When an unsupported 1.17-nm-thick nanosheet with (010) faces, made of NiSi (Pnma) (thickness: 7 atomic layers, adsorbate: H (ordered, top side only), coverage: 3.5 atoms/nm²) is calculated with PBEsol on rescaled r2SCAN geometries, the DOS at E_F per conductor atom is 0.320 states/(eV atom). We ran RPBE on rescaled r2SCAN geometries on an unsupported 3.98-nm-thick nanosheet with (0001) faces, made of MoP (P-6m2) (25 atomic planes thick, molybdenum outermost on each side) and found that its density of states at the Fermi level is 0.497 states/(eV atom). We ran r²SCAN on an unsupported 0.45-nm-thick nanosheet with (100) faces, made of NiSi2 (Fm-3m) (3 atomic planes thick, silicon outermost on each side) and found that its density of states at the Fermi level is 0.428 states/(eV atom). We ran r²SCAN on a free-standing 0.59 nm diameter [111] nanowire of Al (Fm-3m) (12 atoms per repeat) (remark: partly reconstructed from the ideal cut) and found that its broadened density of states at the Fermi level (E_F in the band gap) is 0.0015 states/(eV atom). We ran LDA on PBEsol geometries on randomly placed P atoms on Si sites in CoSi2 (Fm-3m) (5.8 per 100 lattice sites, or 9% of the Si sites) and found that its density of states at the Fermi level is 0.29 states/(eV atom). When an unsupported 0.68-nm-thick nanosheet with (110) faces, made of WSi2 (I4/mmm) (thickness: 3 atomic layers, adsorbate: H (ordered, top side only), coverage: 5.6 atoms/nm²) is calculated with PBEsol on rescaled r2SCAN geometries, the DOS at E_F per conductor atom is 0.692 states/(eV atom). We ran LDA on PBEsol geometries on randomly placed Al atoms on Ni sites in Ni2Al3 (P-3m1) (6.0 per 100 lattice sites, or 15% of the Ni sites) and found that its density of states at the Fermi level is 0.23 states/(eV atom). When an unsupported 1.45-nm-thick nanosheet with (111) faces, made of Cu (Fm-3m) (number of atomic layers N = 7) is calculated with r²SCAN, the density of states at the Fermi level is 0.310 states/(eV atom). We ran r2SCAN on PBEsol geometries on randomly placed Ti vacancies in TiSi2 (Fddd) (11.9 per 100 lattice sites, or 36% of the Ti sites) and found that its density of states at the Fermi level is 0.41 states/(eV atom). When randomly distributed substitutional Si on Ti sites in TiC (Fm-3m) (12.0 defects per 100 lattice sites, i.e. 24% of the Ti sublattice) is calculated with r2SCAN on PBEsol geometries, the density of states at the Fermi level is 0.14 states/(eV atom). When a freestanding [111]-oriented nanowire, 0.56 nm in diameter, of RuSi (Pm-3m) (Ru5Si5 per period, 10 atoms in total) is calculated with r²SCAN (remark: magnetic here, unlike the bulk, perhaps spuriously), the density of states at the Fermi level is 0.316 states/(eV atom). When an unsupported 1.13-nm-thick nanosheet with (111) faces, made of PtAl (P2_13) (16 atomic layers thick, inequivalent surfaces, Pt termination on top, cleaved 0.87 Å above the next Al plane) is calculated with PBEsol + non-self-consistent spin-orbit coupling on rescaled r2SCAN geometries, the density of states at the Fermi level is 0.273 states/(eV atom). When a-Rh65C35 (liquid-quenched) is calculated with GGA-PBEsol (remark: some light atoms bonded to each other; a learned potential made the glass), the N(E_F) is 0.68 states/(eV atom). We ran RPBE on rescaled r2SCAN geometries on an unsupported 1.1-nm-thick nanosheet with (100) faces, made of Mo (Im-3m) (thickness: 7 atomic layers, adsorbate: Cl (ordered, top side only), coverage: 10.1 atoms/nm²) and found that its DOS at E_F per conductor atom is 0.898 states/(eV atom). We ran PBEsol on rescaled r2SCAN geometries on an unsupported 1.11-nm-thick nanosheet with (111) faces, made of Ir (Fm-3m) (thickness: 5 atomic layers, adsorbate: Cl (ordered, top side only), coverage: 7.8 atoms/nm²) and found that its DOS at E_F per conductor atom is 1.13 states/(eV atom). When a freestanding [110]-oriented nanowire, 0.45 nm in diameter, of Nb (Im-3m) (4 atoms/cell) is calculated with RPBE on rescaled r2SCAN geometries (remark: run without spin, though it may be magnetic), the density of states at the Fermi level is 1.93 states/(eV atom).